compound & space group & case & method & CBM depth below vacuum [eV] & lab value \\
\hline
α-MnC2O4·2H2O & - & (20-1) surface plane, terminated by MnC2O4 over 2 H, from the bulk band edges & HSE & 2.53 & - \\
V2O3 & Iba2 & (011) surface, ending in VO2 over V2O2, from the bulk band edges & r2SCAN+U & 3.41 & - \\
InAlSb2 & I-42d & (001) surface plane, terminated by a half layer of Sb over InAl, from the bulk band edges & r2SCAN+rVV10 & 3.81 & - \\
Cs2HfF6 & P-3m1 & (0001) surface, ending in Cs over 3 F, from the bulk band edges & r²SCAN & 0.01 & - \\
Sb2Se3 & P21/m & (10-1) surface plane, terminated by Se over SbSe2, from the bulk band edges & r2SCAN+rVV10 & 4.44 & Sb2Se3 (Pnma): electron affinity = 4.15 eV \\
NaBr·2H2O & P21/c & (010) surface plane, terminated by H over O, from the bulk band edges & HSE & 1.56 & - \\
CaAl2O(BO3)2 & R-3c & (0001) surface, ending in half a plane of Ca over O3B, from the bulk band edges & r²SCAN & -0.26 & - \\
AgMn(PO4)2 & C2/m & (001) surface plane, terminated by a half layer of Ag over O, from the bulk band edges & HSE & 5.49 & - \\